Q: What does LDA give for Ba2HfS2Se2 (space group I4/mmm) (remark: doubtful: it includes the strain energy of another functional's geometry)?
A: The formation enthalpy is -2.0 eV per atom.

Q: What does optB88-vdW give for the (1 1 0) ZrTa4C5 surface (space group I4/mmm, no. 139) (9.0 Å thick layer)?
A: The WF is 3.8 eV.
Experimentally, Ta0.8Zr0.2C (alloy) has a work function of 4.01 eV (polycrystal, 1800 K, effective work function for A = 120 A/cm2/K2, vacuum hot-pressed, thermionic emission).

Task: estimate the PBEsol result for the (0 1 0) In2GaSb3 surface (space group Imm2, no. 44) (13.5 Å thick layer).
Answer: ionization potential (IP) 4.5 eV

Q: What does HSE06 give for RbLi2AcSb2 (space group C2/m, no. 12)?
A: The cell volume per atom is 32 Å3/atom.

Q: What does AM05 give for Hf substituting for Nb (8-fold site) in Nb5Si3 (space group P63/mcm) (10% Hf)?
A: The density of states within about 0.4 eV of the Fermi energy is 0.754 states/eV per atom.

Q: What does LDA give for Sc2NO (space group C2/c, no. 15) (remark: doubtful: it includes the strain energy of another functional's geometry)?
A: The formation enthalpy is -3.1 eV per atom.

Task: estimate the r2SCAN result for Ca2LaFe3O9 (space group P-3m1, no. 164).
Answer: formation enthalpy -2.4 eV per atom

Q: What does r2SCAN give for Ba2AuS2Br (space group R-3m) (remark: doubtful)?
A: The hole effective mass (harmonic mean over directions) is 3.076 m₀.

Task: estimate the r2SCAN result for the (1 0 0) RbKPtTe2 surface (space group Imm2, no. 44) (10.0 Å thick layer).
Answer: γ_surf 0.7 J m⁻²

Task: estimate the r2SCAN result for the (0 0 1) MnGaGe surface (space group I4/mmm, no. 139) (17.2 Å thick layer) (remark: doubtful).
Answer: γ_surf 1.0 J m⁻²

Q: What does HSE12s give for substitutional Ag on the Zn site (AgZn) in MgNi4Zn (space group F-43m, no. 216) (1/4 substitution)?
A: The density of states within about 0.4 eV of the Fermi energy is 0.578 states/eV per atom.

Q: What does r2SCAN give for the (1 0 0) stannite Cu2HgSiTe4 surface (12.2 Å thick layer)?
A: The E_vac − E_CBM is 4.8 eV.

Task: estimate the r²SCAN+SOC result for the (1 1 0) Ta3NbMo2 surface (space group P4/mmm, no. 123) (4.5 Å thick layer).
Answer: calculated VBM–CBM gap 0.0 eV

Q: What does r2SCAN give for CaAg2GeS2Se2 (space group C2, no. 5)?
A: The cell volume per atom is 24 Å3/atom.

Task: estimate the PBEsol result for IrNiSn4 (space group P4/mmm, no. 123).
Answer: elastic constant C33 173.5 GPa, elastic constant C44 37.70 GPa, ν (Hill average) 0.341, speed of sound (longitudinal, polycrystalline) 4.089 km s⁻¹, polycrystalline shear wave velocity 2.007 km s⁻¹ and ΘD (elastic) 245.2 K

Q: What does r2SCAN give for Mg substituting for Ti in Ti3AuC (space group Pm-3m) (1 in 21)?
A: The substitutional energy is 1.3 eV.

Task: estimate the PBEsol+SOC result for NaGdSe2 (space group R-3m, no. 166).
Answer: largest atomic spin magnetic moment 6.731 μB and largest absolute orbital contribution to an atom's magnetic moment 0.044 μB

Q: What does PET-OMAD-S (machine-learned potential) give for substitutional Sn on the Ti site (SnTi) (5-fold site) in Ti4N3 (space group Cmmm, no. 65) (1/16 substitution)?
A: The substitutional energy is 5.6 eV.

Task: estimate the r²SCAN+D3(BJ)-ATM result for the (0 0 1) PdGa surface (space group P213, no. 198) (12.2 Å thick layer).
Answer: density of states within about 0.2 eV of the Fermi energy 0.268 states/eV per atom

Q: What does LDA give for the (1 0 0) MgSc2Sn2 surface (space group P4/mbm, no. 127) (7.4 Å thick layer)?
A: The WF is 3.6 eV.

Q: What does PBEsol give for the (010) surface of NiAuZn3 (space group P21/m) (3.7 Å film)?
A: The γ_surf is 1.3 J m⁻².

Q: What does vdW-DF3-opt2 give for substitutional Cu on the Ag site (CuAg) in AgP3O8 (space group C2/m, no. 12) (1/4 substitution) (remark: doubtful: it includes the strain energy of another functional's geometry)?
A: The substitutional energy is 0.2 eV.

Q: What does HSE06 give for Te substituting for Se (site 2 of 2) in Cu2CdSnSSe3 (space group Cm) (1 in 12) (remark: doubtful)?
A: The calculated largest eigenvalue gap in the neighborhood of the Fermi level is 0.772 eV.

Task: estimate the r2SCAN result for the (0 1 0) Ba4SbBr5 surface (space group C2/m, no. 12) (4.9 Å thick layer).
Answer: ionization potential (IP) 3.9 eV